{"formula": "monoclinic Zr4Zn2O", "sg": "#12", "xc": "r2SCAN", "elongation of the Wulff shape": 1.02, "equilibrium morphology flatness": 1.11, "area fraction of the dominant facet family in the Wulff shape [%]": 22, "Wulff-averaged surface energy [J/m2]": 1.68, "5 nm particle formation energy [eV atom⁻¹]": -0.788, "sphericity (Wulff construction)": 0.95}
{"formula": "epsilon-Ag3Sn", "sg": "Pmmn", "xc": "r2SCAN+rVV10", "elongation of the Wulff shape": 1.05, "equilibrium morphology flatness": 1.01, "area fraction of the dominant facet family in the Wulff shape [%]": 24, "Wulff-averaged surface energy [J/m2]": 0.99, "5 nm particle formation energy [eV atom⁻¹]": 0.144, "sphericity (Wulff construction)": 0.94}
{"formula": "cubic In", "sg": "#225", "xc": "r2SCAN+rVV10", "elongation of the Wulff shape": 1, "equilibrium morphology flatness": 1, "Wulff-averaged surface energy [J/m2]": 0.53, "5 nm particle formation energy [eV atom⁻¹]": 0.104, "sphericity (Wulff construction)": 0.98, "measured": "In (I4/mmm): mean surface energy = 0.674 J/m² (high temperature, near melting point)"}
{"formula": "tetragonal Ti8GaC4", "sg": "#87", "xc": "r2SCAN", "elongation of the Wulff shape": 1.18, "equilibrium morphology flatness": 1, "area fraction of the dominant facet family in the Wulff shape [%]": 27, "Wulff-averaged surface energy [J/m2]": 2.31, "5 nm particle formation energy [eV atom⁻¹]": -0.515, "sphericity (Wulff construction)": 0.95}
{"formula": "monoclinic BeP2", "sg": "#15", "xc": "r2SCAN", "elongation of the Wulff shape": 1, "equilibrium morphology flatness": 1.16, "area fraction of the dominant facet family in the Wulff shape [%]": 46, "Wulff-averaged surface energy [J/m2]": 0.96, "5 nm particle formation energy [eV atom⁻¹]": -0.269, "sphericity (Wulff construction)": 0.90}
{"formula": "tetragonal ScGeSe", "sg": "#129", "xc": "r2SCAN+rVV10", "remark": "with most of the surface rearranged", "elongation of the Wulff shape": 1, "equilibrium morphology flatness": 1.59, "area fraction of the dominant facet family in the Wulff shape [%]": 45, "Wulff-averaged surface energy [J/m2]": 0.73, "5 nm particle formation energy [eV atom⁻¹]": -1.090, "sphericity (Wulff construction)": 0.90}
{"formula": "orthorhombic La3SnN", "sg": "#63", "xc": "r2SCAN", "elongation of the Wulff shape": 1.06, "equilibrium morphology flatness": 1.16, "area fraction of the dominant facet family in the Wulff shape [%]": 20, "Wulff-averaged surface energy [J/m2]": 0.74, "5 nm particle formation energy [eV atom⁻¹]": -0.874, "sphericity (Wulff construction)": 0.95}
{"formula": "trigonal GaTaW8Se3S15", "sg": "#164", "xc": "r2SCAN+rVV10", "elongation of the Wulff shape": 1, "equilibrium morphology flatness": 7.8, "area fraction of the dominant facet family in the Wulff shape [%]": 72, "Wulff-averaged surface energy [J/m2]": 0.42, "5 nm particle formation energy [eV atom⁻¹]": -0.731, "sphericity (Wulff construction)": 0.51}
{"formula": "orthorhombic Cu2SnSeS2", "sg": "#36", "xc": "r2SCAN+rVV10", "elongation of the Wulff shape": 1.04, "equilibrium morphology flatness": 1.01, "area fraction of the dominant facet family in the Wulff shape [%]": 22, "Wulff-averaged surface energy [J/m2]": 0.50, "5 nm particle formation energy [eV atom⁻¹]": -0.307, "sphericity (Wulff construction)": 0.93}
{"formula": "Gd17BiO27", "sg": "P3", "xc": "r2SCAN", "elongation of the Wulff shape": 1}
{"formula": "CsCu6O8", "sg": "P4/m", "xc": "r2SCAN", "elongation of the Wulff shape": 2.95, "equilibrium morphology flatness": 1, "area fraction of the dominant facet family in the Wulff shape [%]": 84, "Wulff-averaged surface energy [J/m2]": 0.41, "5 nm particle formation energy [eV atom⁻¹]": -0.721, "sphericity (Wulff construction)": 0.74}
{"formula": "monoclinic MgTi2N3", "sg": "#12", "xc": "r2SCAN", "elongation of the Wulff shape": 1.02, "equilibrium morphology flatness": 1, "Wulff-averaged surface energy [J/m2]": 1.29, "5 nm particle formation energy [eV atom⁻¹]": -1.586, "sphericity (Wulff construction)": 0.81}
{"formula": "triclinic TaW2MoTcO15", "sg": "#2", "xc": "r2SCAN", "elongation of the Wulff shape": 1.19, "area fraction of the dominant facet family in the Wulff shape [%]": 85}
{"formula": "Cs2K2MgIn2As4", "sg": "C2/m", "xc": "r2SCAN+rVV10", "elongation of the Wulff shape": 2.1, "equilibrium morphology flatness": 1.33, "area fraction of the dominant facet family in the Wulff shape [%]": 31, "Wulff-averaged surface energy [J/m2]": 0.31, "5 nm particle formation energy [eV atom⁻¹]": -0.584, "sphericity (Wulff construction)": 0.82}
{"formula": "Ta5N6", "sg": "P63/mcm", "xc": "r2SCAN", "elongation of the Wulff shape": 1, "equilibrium morphology flatness": 1.02, "Wulff-averaged surface energy [J/m2]": 2.18, "5 nm particle formation energy [eV atom⁻¹]": -1.120, "sphericity (Wulff construction)": 0.95}
{"formula": "CsRbSc4Hf6N12", "sg": "P2/m", "xc": "r2SCAN", "remark": "with most of the surface rearranged", "elongation of the Wulff shape": 1.32}
{"formula": "monoclinic YB3O6", "sg": "#5", "xc": "r2SCAN", "elongation of the Wulff shape": 1.14}
{"formula": "tetragonal Zr2Si2SbTe", "sg": "#129", "xc": "r2SCAN", "elongation of the Wulff shape": 1, "equilibrium morphology flatness": 13.87, "area fraction of the dominant facet family in the Wulff shape [%]": 88, "Wulff-averaged surface energy [J/m2]": 0.20, "sphericity (Wulff construction)": 0.37}
{"formula": "monoclinic Cu3Sb", "sg": "#14", "xc": "r2SCAN", "elongation of the Wulff shape": 1.06, "equilibrium morphology flatness": 9.58, "area fraction of the dominant facet family in the Wulff shape [%]": 84, "Wulff-averaged surface energy [J/m2]": 0.21, "sphericity (Wulff construction)": 0.44}
{"formula": "4H-BaRuO3", "xc": "r2SCAN", "elongation of the Wulff shape": 1.23, "equilibrium morphology flatness": 1, "area fraction of the dominant facet family in the Wulff shape [%]": 38, "Wulff-averaged surface energy [J/m2]": 1.07, "5 nm particle formation energy [eV atom⁻¹]": -1.933, "sphericity (Wulff construction)": 0.96}
{"formula": "orthorhombic SrSF", "sg": "#64", "xc": "r2SCAN", "elongation of the Wulff shape": 1.01, "equilibrium morphology flatness": 1.11, "area fraction of the dominant facet family in the Wulff shape [%]": 63, "Wulff-averaged surface energy [J/m2]": 0.56, "5 nm particle formation energy [eV atom⁻¹]": -2.845, "sphericity (Wulff construction)": 0.93}
{"formula": "orthorhombic KSr2Ni5Ge5", "sg": "#38", "xc": "r2SCAN+rVV10", "elongation of the Wulff shape": 1.11, "equilibrium morphology flatness": 1.83, "area fraction of the dominant facet family in the Wulff shape [%]": 38, "Wulff-averaged surface energy [J/m2]": 0.86, "5 nm particle formation energy [eV atom⁻¹]": -0.214, "sphericity (Wulff construction)": 0.87}
{"formula": "SbAs3O6", "sg": "P4332", "xc": "r2SCAN+rVV10", "elongation of the Wulff shape": 1, "equilibrium morphology flatness": 1}
{"formula": "CdTe2", "sg": "Pnnm", "xc": "PBEsol", "elongation of the Wulff shape": 1.09}
{"formula": "triclinic InSi18As6", "sg": "#1", "xc": "r2SCAN", "elongation of the Wulff shape": 1.06, "equilibrium morphology flatness": 1.1, "area fraction of the dominant facet family in the Wulff shape [%]": 16, "Wulff-averaged surface energy [J/m2]": 0.96, "5 nm particle formation energy [eV atom⁻¹]": 0.168, "sphericity (Wulff construction)": 0.94}
{"formula": "trigonal Cu3PO4", "sg": "#164", "xc": "r2SCAN", "elongation of the Wulff shape": 1, "equilibrium morphology flatness": 2.01, "area fraction of the dominant facet family in the Wulff shape [%]": 52, "Wulff-averaged surface energy [J/m2]": 0.28, "5 nm particle formation energy [eV atom⁻¹]": -1.227, "sphericity (Wulff construction)": 0.79}
{"formula": "orthorhombic CuAsSe", "sg": "#62", "xc": "r2SCAN+rVV10", "elongation of the Wulff shape": 1.01, "equilibrium morphology flatness": 1.06, "area fraction of the dominant facet family in the Wulff shape [%]": 17, "Wulff-averaged surface energy [J/m2]": 0.57, "5 nm particle formation energy [eV atom⁻¹]": -0.065, "sphericity (Wulff construction)": 0.96}
{"formula": "orthorhombic KYZrO4", "sg": "#59", "xc": "r2SCAN", "remark": "with most of the surface rearranged", "elongation of the Wulff shape": 1.11, "equilibrium morphology flatness": 2.72, "area fraction of the dominant facet family in the Wulff shape [%]": 55, "Wulff-averaged surface energy [J/m2]": 0.57, "5 nm particle formation energy [eV atom⁻¹]": -3.192, "sphericity (Wulff construction)": 0.77}
{"formula": "trigonal La9In3C2", "sg": "#164", "xc": "r2SCAN+rVV10", "elongation of the Wulff shape": 1, "equilibrium morphology flatness": 1.09, "area fraction of the dominant facet family in the Wulff shape [%]": 25, "Wulff-averaged surface energy [J/m2]": 0.97, "5 nm particle formation energy [eV atom⁻¹]": -0.254, "sphericity (Wulff construction)": 0.95}
{"formula": "orthorhombic Ti4BN2", "sg": "#63", "xc": "r2SCAN+rVV10", "elongation of the Wulff shape": 1.07, "equilibrium morphology flatness": 1.04, "area fraction of the dominant facet family in the Wulff shape [%]": 49, "Wulff-averaged surface energy [J/m2]": 2.60, "5 nm particle formation energy [eV atom⁻¹]": -1.248, "sphericity (Wulff construction)": 0.90}
{"formula": "Cs2Mg2PtTiSb2O12", "sg": "P312", "xc": "r2SCAN", "elongation of the Wulff shape": 1, "equilibrium morphology flatness": 2.66, "area fraction of the dominant facet family in the Wulff shape [%]": 53, "Wulff-averaged surface energy [J/m2]": 0.56, "5 nm particle formation energy [eV atom⁻¹]": -1.983, "sphericity (Wulff construction)": 0.78}
{"formula": "tetragonal Ba2Ta7O9S", "sg": "#99", "xc": "r2SCAN", "elongation of the Wulff shape": 1, "equilibrium morphology flatness": 4.82, "area fraction of the dominant facet family in the Wulff shape [%]": 71, "Wulff-averaged surface energy [J/m2]": 0.62, "5 nm particle formation energy [eV atom⁻¹]": -2.350, "sphericity (Wulff construction)": 0.61}